{"formula": "TmNaP2O7", "sg": "C2", "xc": "DFT-r2SCAN", "electron effective mass at 16° from the a axis [m_0]": 0.48, "effective electron mass in the b direction [m_0]": 0.50, "me* at 16° from the ab-plane normal [m_0]": 0.53}
{"formula": "Li3Ni(BO3)2", "sg": "P-1", "xc": "r2SCAN+U", "electron mass in a direction 28° away from the perpendicular to the b–c plane [m_0]": 17}
{"formula": "AcSeCl", "sg": "Pnma", "xc": "r2SCAN+rVV10", "effective electron mass in the b direction [m_0]": 0.44, "conduction-band effective mass along a [m_0]": 0.49, "electron effective mass along the c axis [m_0]": 0.63}
{"formula": "PuBi2Rb3Te6", "sg": "C2/m", "xc": "r2SCAN+rVV10", "electron effective mass at 9° from the a axis [m_0]": 14, "effective electron mass in the b direction [m_0]": 31}
{"formula": "SnSr3Te4", "sg": "P4/mmm", "xc": "r2SCAN+rVV10", "me* (∥ ab) [m_0]": 0.14, "electron effective mass along the c axis [m_0]": 4.3}
{"formula": "Sc2TeSe2", "sg": "Immm", "xc": "r2SCAN+rVV10", "electron effective mass along the c axis [m_0]": 0.48, "effective electron mass in the b direction [m_0]": 0.56, "conduction-band effective mass along a [m_0]": 0.84}
{"formula": "Cs3SbCl2F6", "sg": "C2/m", "xc": "DFT-r2SCAN", "effective electron mass in the b direction [m_0]": 1.1, "electron effective mass at 2° from the c axis [m_0]": 1.2, "electron mass in a direction 2° away from the perpendicular to the b–c plane [m_0]": 1.6}
{"formula": "RuAgH2Cl8", "sg": "P-1", "xc": "r2SCAN+rVV10", "electron effective mass me* at 4° to [110] [m_0]": 1.8, "electron effective mass me* at 6° to [1−10] [m_0]": 6.3, "me* at 2° from the ab-plane normal [m_0]": 22}